Within ωB97X-D3(BJ), gaseous TeMeBr (name: bromo(methyl)tellurium) is found to have a Te–C interatomic distance of 2.119 Å, a Te–Br interatomic distance of 2.472 Å and a bromine–tellurium–carbon angle of 95 degrees. the transition state for diffusion of H into the Si-terminated CoSi2(111) surface (the most weakly bound atom of an adsorbed layer of 10.1 H atoms/nm² (5 per cell), with the others left on the surface, between its most stable site on the surface and that up to 2.58 Å deep) was studied in rev-vdW-DF2 (remark: rough, as the saddle is mainly a motion of other atoms; the saddle leads to a state with another adatom moved), where its H local-mode frequency, lower of two normal to the migration path, host frozen equals 671 cm^-1 and its vibrational wavenumber of H in the frozen host (upper of two modes normal to the path) equals 1841 cm^-1. an unsupported 8-cation-layer (010) slab cleaved from ferroelectric o-ZrO$_{2}$ (Pca21) (c as the polar axis, uptake of 2 H$_{2}$O per surface in a 27 Å² cell) was studied in r²SCAN+rVV10 (remark: not checked against measurements), where its separation of cation layers 1 and 2 (layer 1 outermost, mean of the two faces) equals 2.323 Å, its separation of cation layers 2 and 3 (layer 1 outermost, mean of the two faces) equals 2.706 Å, its separation of cation layers 3 and 4 (layer 1 outermost, mean of the two faces) equals 2.357 Å and its separation of cation layers 4 and 5 (layer 1 outermost, mean of the two faces) equals 2.707 Å. An O atom (in C9H9O3Ru; bonded to C; O-C 1.17 Å; one of 2 alike) of the adsorbed product of the step Ru(dmbd)(CO)3 → C9H9O3Ru* + H* (Ru(dmbd)(CO)3 dissociates at a C-H bond of one of the diene's methyls; dmbd = 2,3-dimethylbutadiene) on clean (111) surface of platinum (adsorption density 0.94 nm⁻²) was studied in RPBE ΔSCF on r²SCAN+rVV10 geometries (remark: its lab check passed, but had no case like this; the program warned about the relaxation's electronic state; the product may have lower forms), where its E$_{B}$(O 1s) (E$_{F}$ = 0, calibrated to one experimental line) equals 531.12 eV. Within PBE0-D3(BJ)/SMD//B3LYP-D4, Si–O bond scission in aqueous Si(OSiH$_{3}$)$_{2}$F-OSiH$_{3}$, a molecular model of SiO$_{2}$, by H2O with the aid of HF (associative attack at 1 molar etchant, with 3 more water molecules included explicitly) (remark: this method missed its lab check) is found to have a ΔG(separated reactants → reactant complex) at 25 °C of 30.2 kJ/mol, a ΔG of TS1 for Si-O bond formation at 25 °C with respect to the separate reactants of 62.6 kJ/mol, a free energy ΔG of the reaction intermediate referenced to infinitely separated reactants (adduct, 25 °C) of 52.3 kJ/mol, a relative Gibbs energy of TS2 at 25 °C (Si-O cleavage and 3 H transfers, separated reactants set to zero) of 70.0 kJ/mol and a Gibbs free energy of the product complex relative to the separated reactants at 25 °C of 36.3 kJ/mol. An unsupported Ø 0.61 nm nanowire with [110] axial orientation, made of tetragonal titanium trialuminide (Al$_{3}$Ti) [I4/mmm] (D022 structure, 10 atoms per repeat, as Al7Ti3) was studied in r²SCAN (remark: magnetic here, unlike the bulk, perhaps spuriously), where its electronic density of states at the Fermi energy, N(E$_{F}$) equals 0.381 states/(eV atom). Within rev-vdW-DF2, SiH3SiH2 adsorbed on Ir(111) precovered with 3.1 acac per nm² (1.61 nm² cell, acac: acetylacetonate) (remark: this method missed its lab check on clean surfaces; the layer rearranges into a higher form than its reference, and a lower one may exist; the layer has a lower arrangement that the search missed; the search may have missed a lower arrangement of the layer) is found to have a formation energy (reference species: SiH$_{4}$(g), H$_{2}$(g)) of -1.31 eV. an O vacancy holding two H in amorphous InGaZnO4 (mean over sites) was studied in HISS (remark: a learned potential made the glass; not checked against measurements; some of its traps are shallow in r2SCAN, and may ionise in a larger cell), where its (+2/0) defect level below the bottom of the conduction band equals -0.22 eV and its energy of the conduction band minimum relative to the (+2/0) transition level, after any downhill hop at each charge equals -0.17 eV.